First-principles data

PBE+D3(BJ) run on HfNbSnS6 (P3m1), neutral Hf vacancy (V_Hf), simulation box of 36 atoms finished: mean outward shift of the defect site's first shell of neighbours = 0.003 Å, largest shift of a host atom = 0.085 Å
PET-MAD-S 1.6+D3(BJ) (machine-learned potential) run on Sn4S7Se (Pm), two-dimensional crystal, thickness of 2 layers finished: cleavage energy = 0.31 J/m2
PBEsol run on SnGe (P4/nmm), substitutional As impurity at the Ge site (As_Ge), 1 of 16 replaced finished: density of states within about 0.4 eV of the Fermi level = 0.538 states/eV per atom
BLYP run on NaYS2 (R-3m), (11-20) surface, 4.0 Å film finished: electron affinity = 2.02 eV
PET-OMat-S (machine-learned potential) run on In3Al5P8 (Cm), substitutional Sb impurity at the P site (Sb_P) (site 8 of 8), 1 of 16 replaced finished: substitution energy = 1.12 eV
PBE run on rutile iridium oxide (100) surface, 4.5 Å thick film (remark: doubtful: it includes the strain energy of another functional's geometry) finished: surface energy = 1.89 J/m2
LDA run on Ga5AlP4As2 (P3m1), substitutional Zn impurity at the Ga site (Zn_Ga) (site 3 of 5), 1 of 15 replaced (remark: doubtful) finished: substitution energy = 0.72 eV
PBEsol run on silicon-I, substitutional P (P_Si), 1 of 32 replaced finished: lattice constant a = 5.425 Å, mean distance from the doped site to its 4 nearest neighbours = 2.334 Å, change in volume per atom = -0.862 %
PET-OMat-S+D3(BJ) (machine-learned potential) run on Zn6P3BrCl2 (P31m) (remark: doubtful: the cell is unstable against strain in DFT) finished: bulk modulus = 37 GPa
LDA run on CoNiSi4 (R-3m), neutral Ni antisite on the Co site (Ni_Co), simulation box of 24 atoms finished: density of states within about 0.4 eV of the Fermi level = 0.179 states/eV per atom
PBEsol run on 3R-CaSi2 (R-3m), (10-11) surface, 6.5 Å film finished: surface energy = 0.99 J/m2
PBEsol run on PdNi3 (P2_1/m) finished: volume = 11.5 Å³/atom
PBE run on PbSnO2 (110) surface (Imma), 3.9 Å thick film finished: mean distance to the nearest neighbour = 2.145 Å, distance between the film's outermost nuclei = 2.103 Å, shortest distance between two atoms = 2.094 Å
LDA run on Zn4Sn2SiGeN8 (P1) (remark: doubtful: it includes the strain energy of another functional's geometry) finished: formation energy = -0.55 eV/atom
HSE06 run on CaF2 (calcium fluoride) (Fm-3m), (111)-oriented surface, 15.7 Å thick film finished: electron affinity = 1.08 eV
PBE run on TiRhCoAl (110) surface (P4mm), 4.2 Å thick film finished: work function = 4.55 eV
PBEsol run on Ag6NbVO8 (C2) finished: mean distance from V to its 4 nearest neighbours = 1.733 Å, mean distance from Nb to its 4 nearest neighbours = 1.864 Å
PBEsol run on In3PAs2 (100) surface (Imm2), 6.4 Å thick film finished: ionization potential = 5.01 eV
optB86b-vdW run on WNbS2Se2 (P3m1), neutral Li interstitial, 24-atom cell, from the pure elements (remark: doubtful: it includes the strain energy of another functional's geometry) finished: formation energy = -1.94 eV
PBE+D3(BJ) run on BiSbSeTe2 (R3m), two-dimensional crystal, 1 monolayer finished: theoretical smallest direct gap = 1.092 eV
MACE-MPA-0 (machine-learned potential) run on Cu (Fm-3m), (001) surface, 7.1 Å film finished: surface energy = 1.41 J/m2 [observed: Cu (Fm-3m): mean surface energy 1.7 J/m² (solid-vapor)]
MACE-MPA-0 (machine-learned potential) run on SnSiGe2O8 (C2) finished: elastic Debye temperature = 320.6 K
HSEsol run on TaNbP2 (Imm2), (010) surface, 10.0 Å film finished: theoretical band gap = 0.00 eV
PBE run on In2GaSb3 (11-20) surface (P3m1), 6.8 Å thick film finished: ionization potential = 4.47 eV